Simulation summary

According to DFT (r2SCAN), Ge at the P position (Ge_P) (site 3 of 4) in Al6InP4As3 (space group R3m, No. 160) (1 out of 12) has a lattice constant a of 3.981 Å, a lattice parameter c of 68.47 Å, a doped-site bond distance d_avg, averaged over the 4 nearest neighbours of 2.487 Å and a per-atom volume change ΔV/V_0 of 0.630 %. At the DFT (r2SCAN) level, the (0001) Nb3C2 surface (space group R-3c, No. 167) (7.5 Å thick film) shows a specific surface energy of 3.40 J/m². At the PET-OMat-S (machine-learned potential) level, the (11-20) Cd5SSeTe3 surface (space group R3m, No. 160) (8.9 Å thick film) shows a specific surface energy of 0.18 J/m². At the DFT-PBEsol level, NiCoSi2 (space group P2_1, No. 4) shows a volume of 10.8 A^3/atom. According to r2SCAN+D3(BJ)+SOC, a neutral H interstitial in Hf3Rh2Al3 (space group P-62m) (24-atom cell, from the pure elements) (remark: doubtful: it includes the strain energy of another functional's geometry) has a formation enthalpy of -0.09 eV. According to HSE12, the (010) facet of strontium zinc oxide (SrZnO2) (space group Pnma, No. 62) (5.0 Å thick film) has an electron affinity of 2.16 eV. At the r2SCAN+SOC level, the (100) surface of AuAg4In (space group Cmmm) (8.2 Å film) shows a vacuum work function of 4.38 eV. At the hybrid DFT (HSE06) level, the (11-20) Al2CuNi2 surface (space group P3m1, No. 156) (5.9 Å thick film) shows a calculated bandgap energy of 0.00 eV.